Within r2SCAN on HSE06 geometries, a palladium-for-germanium substitution (Pd_Ge) in rutile GeO₂ (space group P4₂/mnm, #136) (charge -1, spin 1/2, about C2h symmetry, nucleus: Ge with 6 O at 1.87 to 1.92 Å, 3.42 Å from the atom with the most spin, mean of 2 alike) is found to have a nuclear quadrupole coupling constant C_Q of ⁷³Ge of 12.4 MHz and a ∫(ρ↑ − ρ↓) dV over the atom's Voronoi cell of 0.001 electrons.
An In atom (bonded to 4 O; to 5 O without the defect; 2.60 Å from the defect) at an O vacancy (charge +2; the missing O was bonded to 1 In and 3 Zn; nearest metals Zn at 2.2 Å, Zn at 2.2 Å, In at 2.6 Å, Zn at 2.6 Å and Zn at 3.5 Å) in In-Zn-O in the amorphous phase (In:Zn at. ratio 1:3) was studied in r²SCAN (remark: not checked against measurements; a learned potential made the glass; without the cell's charged background, about 0.2 eV higher per unit of positive charge; with the core hole its sign may differ), where its In 1s XPS binding energy shift (initial-state approximation) referenced to the mean of all In sites in the defect-free film equals 0.51 eV and its initial-state contribution to the In 1s binding energy shift, referenced to the same atom with no defect present equals 0.33 eV.